Benchmark for Ba2GdTaO6 (I4/m)

Lattice constant c. Calculations give 8.625 Å with PBE+U. Measurements give 8.518 Å (tetragonal).

Lattice constant a. Calculations give 6.032 Å with PBE+U. Measurements give 5.997 Å (tetragonal).